{"formula": "CrOCl", "sg": "Pmmn", "case": "compare: mixture", "xc": "LDA against the same mixture", "E(compound) − E(competing-phase mixture) in DFT-LDA [meV per atom]": 71}
{"formula": "orthorhombic Ge4 Mo3 Si2", "sg": "Pnma", "case": "compare: mixture", "xc": "LDA against the same mixture", "E(compound) − E(competing-phase mixture) in DFT-LDA [meV per atom]": -2}